Computed values

With r²SCAN, we obtain for orthorhombic AsGePZn (I2_12_12_1) an E_form of -0.3 eV/atom.